Relaxed structures from a DFT study of IrCl(CO)3 adsorbed on Ir(111) precovered with 5.8 CH3 per nm²

They can include metastable forms and reference structures, such as a clean host or a free molecule. Learned potentials proposed many of the starting structures, and made any amorphous part.

A slab (C9ClH18Ir97O3), relaxed in rev-vdW-DF2 with the first 64 atoms held:
128
Lattice="10.9144 0 0 -5.4572 9.4522 0 0 0 30" pbc="T T F"
Ir 1.364 0.788 6
Ir 4.093 0.788 6
Ir 6.822 0.788 6
Ir 9.55 0.788 6
Ir 0 3.151 6
Ir 2.729 3.151 6
Ir 5.457 3.151 6
Ir 8.186 3.151 6
Ir -1.364 5.514 6
Ir 1.364 5.514 6
Ir 4.093 5.514 6
Ir 6.822 5.514 6
Ir -2.729 7.877 6
Ir 0 7.877 6
Ir 2.729 7.877 6
Ir 5.457 7.877 6
Ir 0 0 8.228
Ir 2.729 0 8.228
Ir 5.457 0 8.228
Ir 8.186 0 8.228
Ir -1.364 2.363 8.228
Ir 1.364 2.363 8.228
Ir 4.093 2.363 8.228
Ir 6.822 2.363 8.228
Ir -2.729 4.726 8.228
Ir 0 4.726 8.228
Ir 2.729 4.726 8.228
Ir 5.457 4.726 8.228
Ir -4.093 7.089 8.228
Ir -1.364 7.089 8.228
Ir 1.364 7.089 8.228
Ir 4.093 7.089 8.228
Ir 0 1.575 10.456
Ir 2.729 1.575 10.456
Ir 5.457 1.575 10.456
Ir 8.186 1.575 10.456
Ir -1.364 3.938 10.456
Ir 1.364 3.938 10.456
Ir 4.093 3.938 10.456
Ir 6.822 3.938 10.456
Ir -2.729 6.301 10.456
Ir 0 6.301 10.456
Ir 2.729 6.301 10.456
Ir 5.457 6.301 10.456
Ir -4.093 8.665 10.456
Ir -1.364 8.665 10.456
Ir 1.364 8.665 10.456
Ir 4.093 8.665 10.456
Ir 1.364 0.788 12.684
Ir 4.093 0.788 12.684
Ir 6.822 0.788 12.684
Ir 9.55 0.788 12.684
Ir 0 3.151 12.684
Ir 2.729 3.151 12.684
Ir 5.457 3.151 12.684
Ir 8.186 3.151 12.684
Ir -1.364 5.514 12.684
Ir 1.364 5.514 12.684
Ir 4.093 5.514 12.684
Ir 6.822 5.514 12.684
Ir -2.729 7.877 12.684
Ir 0 7.877 12.684
Ir 2.729 7.877 12.684
Ir 5.457 7.877 12.684
Ir 2.74 0.008 14.918
Ir 8.203 0.004 14.91
Ir 1.356 2.365 14.93
Ir 4.073 2.373 14.923
Ir 6.839 2.359 14.895
Ir 9.547 2.359 14.915
Ir -2.696 4.719 14.946
Ir -0.001 4.714 14.893
Ir 2.734 4.725 14.928
Ir 5.448 4.719 14.894
Ir -4.086 7.083 14.898
Ir -1.373 7.083 14.913
Ir 1.371 7.072 14.899
Ir 4.08 7.091 14.915
Ir -0.004 9.445 14.893
Ir 5.457 9.449 14.905
Ir 5.458 1.584 17.026
Ir 6.805 3.936 17.043
Ir -0.022 6.284 17.039
Ir 5.445 6.286 17.028
Ir -4.088 8.68 17.031
Ir 1.375 8.654 17.019
Ir -0.016 1.577 17.105
Ir 2.741 1.565 17.137
Ir 1.347 3.931 17.109
Ir 8.139 1.547 17.168
Ir 4.122 3.952 17.18
Ir -2.777 6.34 17.184
Ir 2.685 6.313 17.17
Ir 4.137 8.65 17.167
Ir -1.307 8.651 17.171
Ir -1.402 3.953 17.285
C 7.664 1.332 19.229
C -3.21 6.578 19.247
C 2.212 6.564 19.218
C 4.631 8.452 19.223
C -1.517 3.843 19.256
C 4.437 4.034 19.279
C -0.904 8.672 19.257
Ir 0.328 2.937 19.419
H 1.232 6.129 19.447
H 7.213 0.356 19.459
Cl 2.5 1.523 19.494
H 4.753 7.399 19.512
H -3.629 7.569 19.474
H 2.185 7.621 19.509
H 5.556 8.987 19.475
H 5.07 0.142 19.554
H 6.987 2.126 19.573
H 5.018 3.165 19.617
H 4.964 4.951 19.579
H 7.006 5.804 19.589
H -0.299 7.807 19.567
H 8.609 1.415 19.773
H 3.449 4.004 19.751
H 2.986 6.051 19.803
H -2.261 6.462 19.783
H -1.872 8.636 19.766
H 3.801 8.884 19.795
O -2.282 4.06 20.139
C -0.26 1.76 20.798
C 0.942 4.121 20.774
O -0.502 1.123 21.726
O 1.269 4.734 21.693

A slab (C9ClH18Ir97O3), relaxed in rev-vdW-DF2 with the first 64 atoms held:
128
Lattice="10.9144 0 0 -5.4572 9.4522 0 0 0 30" pbc="T T F"
Ir 1.364 0.788 6
Ir 4.093 0.788 6
Ir 6.822 0.788 6
Ir 9.55 0.788 6
Ir 0 3.151 6
Ir 2.729 3.151 6
Ir 5.457 3.151 6
Ir 8.186 3.151 6
Ir -1.364 5.514 6
Ir 1.364 5.514 6
Ir 4.093 5.514 6
Ir 6.822 5.514 6
Ir -2.729 7.877 6
Ir 0 7.877 6
Ir 2.729 7.877 6
Ir 5.457 7.877 6
Ir 0 0 8.228
Ir 2.729 0 8.228
Ir 5.457 0 8.228
Ir 8.186 0 8.228
Ir -1.364 2.363 8.228
Ir 1.364 2.363 8.228
Ir 4.093 2.363 8.228
Ir 6.822 2.363 8.228
Ir -2.729 4.726 8.228
Ir 0 4.726 8.228
Ir 2.729 4.726 8.228
Ir 5.457 4.726 8.228
Ir -4.093 7.089 8.228
Ir -1.364 7.089 8.228
Ir 1.364 7.089 8.228
Ir 4.093 7.089 8.228
Ir 0 1.575 10.456
Ir 2.729 1.575 10.456
Ir 5.457 1.575 10.456
Ir 8.186 1.575 10.456
Ir -1.364 3.938 10.456
Ir 1.364 3.938 10.456
Ir 4.093 3.938 10.456
Ir 6.822 3.938 10.456
Ir -2.729 6.301 10.456
Ir 0 6.301 10.456
Ir 2.729 6.301 10.456
Ir 5.457 6.301 10.456
Ir -4.093 8.665 10.456
Ir -1.364 8.665 10.456
Ir 1.364 8.665 10.456
Ir 4.093 8.665 10.456
Ir 1.364 0.788 12.684
Ir 4.093 0.788 12.684
Ir 6.822 0.788 12.684
Ir 9.55 0.788 12.684
Ir 0 3.151 12.684
Ir 2.729 3.151 12.684
Ir 5.457 3.151 12.684
Ir 8.186 3.151 12.684
Ir -1.364 5.514 12.684
Ir 1.364 5.514 12.684
Ir 4.093 5.514 12.684
Ir 6.822 5.514 12.684
Ir -2.729 7.877 12.684
Ir 0 7.877 12.684
Ir 2.729 7.877 12.684
Ir 5.457 7.877 12.684
Ir 5.46 0 14.886
Ir 8.178 0.005 14.911
Ir 1.364 2.37 14.874
Ir 4.135 2.354 14.9
Ir 6.833 2.379 14.908
Ir 9.537 2.37 14.907
Ir -0.007 4.708 14.91
Ir 2.735 4.726 14.889
Ir 5.49 4.745 14.934
Ir -1.377 7.062 14.9
Ir 1.368 7.098 14.899
Ir 4.12 7.111 14.942
Ir -2.733 9.436 14.886
Ir 5.464 9.437 14.92
Ir -2.726 4.728 14.967
Ir -4.084 7.077 14.955
Ir 0.014 1.591 17.017
Ir 2.728 1.572 17.014
Ir 4.103 3.939 17.029
Ir 0.002 6.268 17.033
Ir 2.725 6.288 17.028
Ir -1.368 8.652 17.019
Ir 8.158 1.583 17.058
Ir 4.097 8.698 17.136
Ir 5.41 1.575 17.248
Ir -1.314 3.901 17.194
Ir 1.427 3.932 17.163
Ir 6.812 3.943 17.193
Ir -2.694 6.316 17.198
Ir 5.417 6.308 17.192
Ir 1.344 8.581 17.206
Ir -4.06 8.711 17.168
C 5.089 1.334 19.224
C 2.052 3.954 19.2
C 4.849 6.274 19.241
C 1.12 8.233 19.162
C -3.911 9.209 19.233
C -1.006 3.591 19.274
C 6.705 3.842 19.289
H 3.146 3.881 19.346
C -2.358 6.587 19.273
H 3.87 6.736 19.43
Ir 6.993 0.728 19.458
H 1.132 0.751 19.453
H -0.55 2.613 19.493
H -1.761 7.485 19.484
Cl 3.918 9.352 19.482
H 7.304 2.976 19.639
H 5.682 3.672 19.637
H 4.814 5.252 19.62
H -2.872 9.199 19.572
H 1.613 3.081 19.701
H -0.351 4.376 19.666
H 1.71 4.892 19.66
H -1.821 5.73 19.681
H -1.972 3.634 19.777
H 7.107 4.746 19.755
H -3.332 6.697 19.763
H 5.602 6.842 19.803
H -4.494 8.466 19.789
O 0.876 7.343 19.913
O 4.158 1.506 19.952
C 6.967 0.881 21.332
O 6.936 0.986 22.481

A slab (C9ClH18Ir97O3), relaxed in rev-vdW-DF2 with the first 64 atoms held:
128
Lattice="10.9144 0 0 -5.4572 9.4522 0 0 0 30" pbc="T T F"
Ir 1.364 0.788 6
Ir 4.093 0.788 6
Ir 6.822 0.788 6
Ir 9.55 0.788 6
Ir 0 3.151 6
Ir 2.729 3.151 6
Ir 5.457 3.151 6
Ir 8.186 3.151 6
Ir -1.364 5.514 6
Ir 1.364 5.514 6
Ir 4.093 5.514 6
Ir 6.822 5.514 6
Ir -2.729 7.877 6
Ir 0 7.877 6
Ir 2.729 7.877 6
Ir 5.457 7.877 6
Ir 0 0 8.228
Ir 2.729 0 8.228
Ir 5.457 0 8.228
Ir 8.186 0 8.228
Ir -1.364 2.363 8.228
Ir 1.364 2.363 8.228
Ir 4.093 2.363 8.228
Ir 6.822 2.363 8.228
Ir -2.729 4.726 8.228
Ir 0 4.726 8.228
Ir 2.729 4.726 8.228
Ir 5.457 4.726 8.228
Ir -4.093 7.089 8.228
Ir -1.364 7.089 8.228
Ir 1.364 7.089 8.228
Ir 4.093 7.089 8.228
Ir 0 1.575 10.456
Ir 2.729 1.575 10.456
Ir 5.457 1.575 10.456
Ir 8.186 1.575 10.456
Ir -1.364 3.938 10.456
Ir 1.364 3.938 10.456
Ir 4.093 3.938 10.456
Ir 6.822 3.938 10.456
Ir -2.729 6.301 10.456
Ir 0 6.301 10.456
Ir 2.729 6.301 10.456
Ir 5.457 6.301 10.456
Ir -4.093 8.665 10.456
Ir -1.364 8.665 10.456
Ir 1.364 8.665 10.456
Ir 4.093 8.665 10.456
Ir 1.364 0.788 12.684
Ir 4.093 0.788 12.684
Ir 6.822 0.788 12.684
Ir 9.55 0.788 12.684
Ir 0 3.151 12.684
Ir 2.729 3.151 12.684
Ir 5.457 3.151 12.684
Ir 8.186 3.151 12.684
Ir -1.364 5.514 12.684
Ir 1.364 5.514 12.684
Ir 4.093 5.514 12.684
Ir 6.822 5.514 12.684
Ir -2.729 7.877 12.684
Ir 0 7.877 12.684
Ir 2.729 7.877 12.684
Ir 5.457 7.877 12.684
Ir 2.721 0.014 14.924
Ir 5.461 0.028 14.898
Ir 8.201 0.005 14.908
Ir -1.36 2.355 14.885
Ir 6.818 2.363 14.938
Ir 0.012 4.727 14.894
Ir 2.724 4.699 14.913
Ir 5.455 4.691 14.924
Ir 8.183 4.717 14.886
Ir -4.09 7.101 14.881
Ir -1.334 7.085 14.903
Ir 1.371 7.085 14.869
Ir 4.094 7.087 14.883
Ir -5.45 9.445 14.927
Ir 1.377 2.361 14.98
Ir 4.093 2.368 14.983
Ir -1.356 3.97 17.012
Ir -2.716 6.294 17.018
Ir 2.731 6.298 17.016
Ir 5.466 6.291 17.011
Ir -1.346 8.667 17.036
Ir 1.367 8.662 17.028
Ir -0.009 1.556 17.085
Ir 8.234 1.576 17.118
Ir 2.74 1.524 17.199
Ir 5.512 1.538 17.197
Ir 4.112 3.94 17.157
Ir 6.866 3.971 17.175
Ir -4.075 8.598 17.172
Ir 4.078 8.592 17.168
Ir 1.333 3.892 17.311
Ir -0.024 6.358 17.255
C 9.247 1.857 18.943
H -0.56 1.563 19.027
C -4.003 8.037 19.223
C 5.733 1.256 19.293
C 2.718 1.352 19.305
H 9.215 2.881 19.329
C 1.003 3.852 19.296
C 7.184 4.303 19.256
C -0.15 6.519 19.259
C 3.859 8.335 19.26
Ir 1.689 5.743 19.404
H 6.276 7.168 19.445
Cl 4.002 4.568 19.485
H 8.198 4.668 19.481
H -2.979 7.805 19.54
H 5.267 0.314 19.61
H 3.254 0.452 19.62
H 6.785 1.236 19.593
H 6.474 5.049 19.627
H 4.083 7.301 19.551
H 2.827 8.57 19.565
H 8.783 1.169 19.663
H 1.685 1.293 19.652
H 3.189 2.239 19.736
H 5.229 2.099 19.782
H 7.016 3.354 19.777
H -4.38 8.895 19.792
H 4.557 8.994 19.788
O -0.964 6.904 20.042
O 0.573 3.193 20.183
C 1.857 6.134 21.242
O 1.964 6.417 22.355

A slab (C9ClH18Ir97O3), relaxed in rev-vdW-DF2 with the first 64 atoms held:
128
Lattice="10.9144 0 0 -5.4572 9.4522 0 0 0 30" pbc="T T F"
Ir 1.364 0.788 6
Ir 4.093 0.788 6
Ir 6.822 0.788 6
Ir 9.55 0.788 6
Ir 0 3.151 6
Ir 2.729 3.151 6
Ir 5.457 3.151 6
Ir 8.186 3.151 6
Ir -1.364 5.514 6
Ir 1.364 5.514 6
Ir 4.093 5.514 6
Ir 6.822 5.514 6
Ir -2.729 7.877 6
Ir 0 7.877 6
Ir 2.729 7.877 6
Ir 5.457 7.877 6
Ir 0 0 8.228
Ir 2.729 0 8.228
Ir 5.457 0 8.228
Ir 8.186 0 8.228
Ir -1.364 2.363 8.228
Ir 1.364 2.363 8.228
Ir 4.093 2.363 8.228
Ir 6.822 2.363 8.228
Ir -2.729 4.726 8.228
Ir 0 4.726 8.228
Ir 2.729 4.726 8.228
Ir 5.457 4.726 8.228
Ir -4.093 7.089 8.228
Ir -1.364 7.089 8.228
Ir 1.364 7.089 8.228
Ir 4.093 7.089 8.228
Ir 0 1.575 10.456
Ir 2.729 1.575 10.456
Ir 5.457 1.575 10.456
Ir 8.186 1.575 10.456
Ir -1.364 3.938 10.456
Ir 1.364 3.938 10.456
Ir 4.093 3.938 10.456
Ir 6.822 3.938 10.456
Ir -2.729 6.301 10.456
Ir 0 6.301 10.456
Ir 2.729 6.301 10.456
Ir 5.457 6.301 10.456
Ir -4.093 8.665 10.456
Ir -1.364 8.665 10.456
Ir 1.364 8.665 10.456
Ir 4.093 8.665 10.456
Ir 1.364 0.788 12.684
Ir 4.093 0.788 12.684
Ir 6.822 0.788 12.684
Ir 9.55 0.788 12.684
Ir 0 3.151 12.684
Ir 2.729 3.151 12.684
Ir 5.457 3.151 12.684
Ir 8.186 3.151 12.684
Ir -1.364 5.514 12.684
Ir 1.364 5.514 12.684
Ir 4.093 5.514 12.684
Ir 6.822 5.514 12.684
Ir -2.729 7.877 12.684
Ir 0 7.877 12.684
Ir 2.729 7.877 12.684
Ir 5.457 7.877 12.684
Ir 2.726 0.017 14.92
Ir 5.465 0.01 14.916
Ir 6.824 2.344 14.895
Ir -1.355 2.362 14.903
Ir 1.375 2.368 14.923
Ir -0.006 4.698 14.927
Ir 2.725 4.713 14.912
Ir 5.465 4.724 14.902
Ir 8.187 4.719 14.894
Ir -1.349 7.091 14.864
Ir 1.387 7.086 14.923
Ir 4.108 7.103 14.897
Ir 6.815 7.095 14.939
Ir -5.45 9.448 14.926
Ir 2.729 9.442 14.915
Ir 4.096 2.362 14.959
Ir 0.02 1.576 17.047
Ir 8.178 1.556 17.034
Ir -0.019 6.303 17.028
Ir 2.721 6.321 17.047
Ir -1.361 8.657 17.037
Ir 4.109 3.914 17.069
Ir 6.818 3.935 17.087
Ir -2.683 6.321 17.066
Ir 5.495 6.322 17.077
Ir 2.722 1.585 17.187
Ir 5.49 1.571 17.182
Ir 1.346 3.965 17.196
Ir -4.059 8.647 17.186
Ir 1.335 8.624 17.193
Ir 4.092 8.709 17.172
Ir -1.379 3.881 17.291
Cl 4.192 5.587 19.025
C -1.672 3.423 19.207
C 2.682 1.702 19.296
C 5.704 1.704 19.28
C 1.212 4.355 19.276
Ir 7.887 4.955 19.309
C 1.12 8.13 19.253
C -3.89 8.372 19.278
C 4.057 9.088 19.253
H 10.328 0.308 19.539
H 0.626 5.261 19.496
H 0.095 7.811 19.491
H 8.581 0.116 19.556
H 1.643 1.706 19.645
H 6.761 1.717 19.581
H 3.171 2.62 19.636
H 5.226 2.626 19.622
H 1.815 7.337 19.558
H 6.475 7.477 19.599
H -2.835 8.264 19.557
H 3.204 0.835 19.708
H 5.203 0.844 19.737
H 2.214 4.491 19.691
H 0.735 3.503 19.765
H 4.164 8.125 19.773
H 1.34 9.035 19.827
H -4.301 9.247 19.785
O -1.332 2.664 20.055
C -2.02 6.022 20.5
C 6.757 4.376 20.7
O -1.4 6.638 21.255
O 6.065 4.115 21.589

A slab (C9ClH18Ir97O3), relaxed in rev-vdW-DF2 with the first 64 atoms held:
128
Lattice="10.9144 0 0 -5.4572 9.4522 0 0 0 30" pbc="T T F"
Ir 1.364 0.788 6
Ir 4.093 0.788 6
Ir 6.822 0.788 6
Ir 9.55 0.788 6
Ir 0 3.151 6
Ir 2.729 3.151 6
Ir 5.457 3.151 6
Ir 8.186 3.151 6
Ir -1.364 5.514 6
Ir 1.364 5.514 6
Ir 4.093 5.514 6
Ir 6.822 5.514 6
Ir -2.729 7.877 6
Ir 0 7.877 6
Ir 2.729 7.877 6
Ir 5.457 7.877 6
Ir 0 0 8.228
Ir 2.729 0 8.228
Ir 5.457 0 8.228
Ir 8.186 0 8.228
Ir -1.364 2.363 8.228
Ir 1.364 2.363 8.228
Ir 4.093 2.363 8.228
Ir 6.822 2.363 8.228
Ir -2.729 4.726 8.228
Ir 0 4.726 8.228
Ir 2.729 4.726 8.228
Ir 5.457 4.726 8.228
Ir -4.093 7.089 8.228
Ir -1.364 7.089 8.228
Ir 1.364 7.089 8.228
Ir 4.093 7.089 8.228
Ir 0 1.575 10.456
Ir 2.729 1.575 10.456
Ir 5.457 1.575 10.456
Ir 8.186 1.575 10.456
Ir -1.364 3.938 10.456
Ir 1.364 3.938 10.456
Ir 4.093 3.938 10.456
Ir 6.822 3.938 10.456
Ir -2.729 6.301 10.456
Ir 0 6.301 10.456
Ir 2.729 6.301 10.456
Ir 5.457 6.301 10.456
Ir -4.093 8.665 10.456
Ir -1.364 8.665 10.456
Ir 1.364 8.665 10.456
Ir 4.093 8.665 10.456
Ir 1.364 0.788 12.684
Ir 4.093 0.788 12.684
Ir 6.822 0.788 12.684
Ir 9.55 0.788 12.684
Ir 0 3.151 12.684
Ir 2.729 3.151 12.684
Ir 5.457 3.151 12.684
Ir 8.186 3.151 12.684
Ir -1.364 5.514 12.684
Ir 1.364 5.514 12.684
Ir 4.093 5.514 12.684
Ir 6.822 5.514 12.684
Ir -2.729 7.877 12.684
Ir 0 7.877 12.684
Ir 2.729 7.877 12.684
Ir 5.457 7.877 12.684
Ir 5.455 0 14.89
Ir 8.196 0.004 14.923
Ir 6.824 2.345 14.915
Ir 1.35 2.381 14.913
Ir 4.098 2.38 14.927
Ir 9.537 2.36 14.935
Ir -2.708 4.719 14.925
Ir -0.009 4.716 14.943
Ir 2.716 4.721 14.903
Ir 5.464 4.721 14.89
Ir -4.075 7.093 14.915
Ir -1.351 7.052 14.924
Ir 1.357 7.077 14.88
Ir 4.098 7.101 14.89
Ir -2.741 9.444 14.89
Ir 5.45 9.448 14.918
Ir 2.716 1.568 17.026
Ir 6.82 3.902 17.03
Ir 2.731 6.322 17.022
Ir 5.448 6.317 17.013
Ir -1.37 8.645 17.026
Ir 1.346 8.651 17.032
Ir -0.018 1.554 17.053
Ir 4.125 3.946 17.115
Ir 5.405 1.536 17.174
Ir 8.145 1.538 17.187
Ir -1.388 3.906 17.195
Ir -2.786 6.28 17.175
Ir 4.097 8.63 17.188
Ir -4.066 8.699 17.186
Ir 1.374 3.886 17.266
Ir -0.029 6.337 17.257
C 4.845 1.374 19.22
C -3.438 5.989 19.176
C 0.065 6.653 19.248
C 7.893 1.34 19.278
C 1.466 3.672 19.251
C -1.362 3.772 19.306
C 4.123 8.314 19.279
C -3.682 9.04 19.252
H 3.77 1.543 19.399
Cl 4.259 4.585 19.429
H 7.237 4.94 19.395
Ir 1.811 5.682 19.398
H 6.582 6.572 19.424
H 7.332 0.432 19.531
H 1.625 0.639 19.527
H 4.661 7.396 19.548
H -2.662 8.736 19.527
H 5.108 0.381 19.61
H -0.828 2.873 19.621
H 3.09 8.22 19.639
H 8.882 1.297 19.74
H 7.343 2.203 19.664
H 8.531 3.711 19.677
H -0.88 4.647 19.748
H 5.388 2.16 19.756
H -2.601 6.324 19.802
H -4.394 8.427 19.814
H 4.603 9.173 19.762
O -0.577 7.282 20.037
O 1.478 2.842 20.097
C 2.071 6.032 21.226
O 2.243 6.284 22.34

A slab (C9ClH18Ir97O3), relaxed in rev-vdW-DF2 with the first 64 atoms held:
128
Lattice="10.9144 0 0 -5.4572 9.4522 0 0 0 30" pbc="T T F"
Ir 1.364 0.788 6
Ir 4.093 0.788 6
Ir 6.822 0.788 6
Ir 9.55 0.788 6
Ir 0 3.151 6
Ir 2.729 3.151 6
Ir 5.457 3.151 6
Ir 8.186 3.151 6
Ir -1.364 5.514 6
Ir 1.364 5.514 6
Ir 4.093 5.514 6
Ir 6.822 5.514 6
Ir -2.729 7.877 6
Ir 0 7.877 6
Ir 2.729 7.877 6
Ir 5.457 7.877 6
Ir 0 0 8.228
Ir 2.729 0 8.228
Ir 5.457 0 8.228
Ir 8.186 0 8.228
Ir -1.364 2.363 8.228
Ir 1.364 2.363 8.228
Ir 4.093 2.363 8.228
Ir 6.822 2.363 8.228
Ir -2.729 4.726 8.228
Ir 0 4.726 8.228
Ir 2.729 4.726 8.228
Ir 5.457 4.726 8.228
Ir -4.093 7.089 8.228
Ir -1.364 7.089 8.228
Ir 1.364 7.089 8.228
Ir 4.093 7.089 8.228
Ir 0 1.575 10.456
Ir 2.729 1.575 10.456
Ir 5.457 1.575 10.456
Ir 8.186 1.575 10.456
Ir -1.364 3.938 10.456
Ir 1.364 3.938 10.456
Ir 4.093 3.938 10.456
Ir 6.822 3.938 10.456
Ir -2.729 6.301 10.456
Ir 0 6.301 10.456
Ir 2.729 6.301 10.456
Ir 5.457 6.301 10.456
Ir -4.093 8.665 10.456
Ir -1.364 8.665 10.456
Ir 1.364 8.665 10.456
Ir 4.093 8.665 10.456
Ir 1.364 0.788 12.684
Ir 4.093 0.788 12.684
Ir 6.822 0.788 12.684
Ir 9.55 0.788 12.684
Ir 0 3.151 12.684
Ir 2.729 3.151 12.684
Ir 5.457 3.151 12.684
Ir 8.186 3.151 12.684
Ir -1.364 5.514 12.684
Ir 1.364 5.514 12.684
Ir 4.093 5.514 12.684
Ir 6.822 5.514 12.684
Ir -2.729 7.877 12.684
Ir 0 7.877 12.684
Ir 2.729 7.877 12.684
Ir 5.457 7.877 12.684
Ir 0.003 0.012 14.905
Ir -1.348 2.364 14.927
Ir 1.36 2.354 14.901
Ir 4.101 2.369 14.909
Ir 6.827 2.359 14.887
Ir -2.717 4.717 14.907
Ir -0.002 4.72 14.91
Ir 2.741 4.716 14.908
Ir 5.454 4.729 14.93
Ir -1.355 7.097 14.901
Ir 1.374 7.094 14.91
Ir 4.106 7.08 14.899
Ir 6.816 7.073 14.906
Ir -2.708 9.446 14.906
Ir 0.003 9.436 14.927
Ir 2.726 9.446 14.907
Ir -2.721 6.298 17.044
Ir -4.084 8.656 17.039
Ir 4.106 8.662 17.045
Ir 2.737 1.572 17.052
Ir 5.481 1.574 17.06
Ir 8.177 1.579 17.061
Ir 1.371 3.937 17.056
Ir 6.833 3.916 17.064
Ir 0.017 6.297 17.055
Ir 2.734 6.285 17.06
Ir 0.023 1.554 17.197
Ir 4.093 3.914 17.204
Ir -1.363 3.956 17.206
Ir 5.468 6.314 17.206
Ir -1.374 8.655 17.205
Ir 1.399 8.655 17.209
C 0.114 1.369 19.305
C 3.965 3.692 19.312
C -1.459 4.2 19.306
C 5.596 6.484 19.318
C -1.571 8.643 19.318
C 1.672 8.615 19.311
H 0.607 0.435 19.611
H 3.487 2.741 19.589
H -1.965 5.14 19.578
H 6.072 7.43 19.614
H -2.628 8.58 19.615
H 2.74 8.664 19.573
H 6.609 0.03 19.737
H 4.314 0.118 19.722
H 9.999 1.376 19.693
H 0.665 2.218 19.732
H 8.884 3.352 19.72
H 4.98 3.716 19.73
H -0.446 4.201 19.733
H 3.37 4.521 19.72
H 6.195 5.648 19.71
H 4.584 6.445 19.744
H 1.248 7.685 19.716
H -1.034 7.776 19.727
O 5.602 1.628 21.724
C 6.708 1.891 21.927
C 9.033 0.476 22.288
Ir 8.482 2.328 22.275
O 3.928 8.843 22.329
C 8.059 4.208 22.452
O 7.833 5.319 22.582
Cl -0.21 2.892 22.747

A slab (C9ClH18Ir97O3), relaxed in rev-vdW-DF2 with the first 64 atoms held:
128
Lattice="10.9144 0 0 -5.4572 9.4522 0 0 0 30" pbc="T T F"
Ir 1.364 0.788 6
Ir 4.093 0.788 6
Ir 6.822 0.788 6
Ir 9.55 0.788 6
Ir 0 3.151 6
Ir 2.729 3.151 6
Ir 5.457 3.151 6
Ir 8.186 3.151 6
Ir -1.364 5.514 6
Ir 1.364 5.514 6
Ir 4.093 5.514 6
Ir 6.822 5.514 6
Ir -2.729 7.877 6
Ir 0 7.877 6
Ir 2.729 7.877 6
Ir 5.457 7.877 6
Ir 0 0 8.228
Ir 2.729 0 8.228
Ir 5.457 0 8.228
Ir 8.186 0 8.228
Ir -1.364 2.363 8.228
Ir 1.364 2.363 8.228
Ir 4.093 2.363 8.228
Ir 6.822 2.363 8.228
Ir -2.729 4.726 8.228
Ir 0 4.726 8.228
Ir 2.729 4.726 8.228
Ir 5.457 4.726 8.228
Ir -4.093 7.089 8.228
Ir -1.364 7.089 8.228
Ir 1.364 7.089 8.228
Ir 4.093 7.089 8.228
Ir 0 1.575 10.456
Ir 2.729 1.575 10.456
Ir 5.457 1.575 10.456
Ir 8.186 1.575 10.456
Ir -1.364 3.938 10.456
Ir 1.364 3.938 10.456
Ir 4.093 3.938 10.456
Ir 6.822 3.938 10.456
Ir -2.729 6.301 10.456
Ir 0 6.301 10.456
Ir 2.729 6.301 10.456
Ir 5.457 6.301 10.456
Ir -4.093 8.665 10.456
Ir -1.364 8.665 10.456
Ir 1.364 8.665 10.456
Ir 4.093 8.665 10.456
Ir 1.364 0.788 12.684
Ir 4.093 0.788 12.684
Ir 6.822 0.788 12.684
Ir 9.55 0.788 12.684
Ir 0 3.151 12.684
Ir 2.729 3.151 12.684
Ir 5.457 3.151 12.684
Ir 8.186 3.151 12.684
Ir -1.364 5.514 12.684
Ir 1.364 5.514 12.684
Ir 4.093 5.514 12.684
Ir 6.822 5.514 12.684
Ir -2.729 7.877 12.684
Ir 0 7.877 12.684
Ir 2.729 7.877 12.684
Ir 5.457 7.877 12.684
Ir 2.74 0.015 14.904
Ir 5.458 0.016 14.913
Ir -1.362 2.375 14.905
Ir 1.387 2.355 14.905
Ir 6.812 2.359 14.908
Ir -2.717 4.727 14.931
Ir -0.006 4.714 14.911
Ir 2.746 4.707 14.909
Ir 5.456 4.71 14.908
Ir -4.076 7.075 14.903
Ir -1.37 7.08 14.91
Ir 1.361 7.082 14.891
Ir 4.102 7.094 14.896
Ir 2.741 9.45 14.897
Ir 5.453 9.443 14.899
Ir 4.099 2.36 14.964
Ir 0.004 1.565 17.04
Ir 8.205 1.575 17.042
Ir 2.719 6.308 17.043
Ir 5.461 6.301 17.044
Ir -4.088 8.655 17.039
Ir 1.367 3.943 17.064
Ir 6.827 3.934 17.057
Ir 0.012 6.298 17.072
Ir 1.37 8.638 17.055
Ir -1.351 8.65 17.059
Ir 2.707 1.548 17.198
Ir 5.504 1.554 17.207
Ir -1.343 3.916 17.212
Ir 4.097 3.971 17.199
Ir -2.738 6.316 17.218
Ir 4.102 8.658 17.208
C 2.442 1.327 19.296
C 5.89 1.43 19.294
C -1.259 3.698 19.32
C 4.081 4.334 19.293
C -2.962 6.463 19.322
C 4.125 8.682 19.325
H 1.86 0.426 19.543
H 6.969 1.452 19.519
H 3.436 5.196 19.535
H -0.627 2.844 19.608
H -3.617 7.303 19.596
H 5.479 0.489 19.686
H 1.904 2.203 19.683
H 8.639 3.532 19.707
H -0.844 4.621 19.747
H 5.097 4.555 19.654
H 7.512 5.531 19.703
H 4.08 7.648 19.704
H 3.245 9.237 19.678
H 5.037 9.169 19.702
H 3.427 1.243 19.771
H 5.42 2.291 19.784
H 3.687 3.443 19.797
H -1.972 6.618 19.77
Cl 0.644 7.151 20.226
C 1.653 4.796 21.816
O 1.233 3.733 21.866
Ir 2.244 6.63 21.865
C 2.394 8.521 22.225
O 7.853 0.177 22.51
C 3.618 6.218 23.05
O 4.488 5.961 23.763
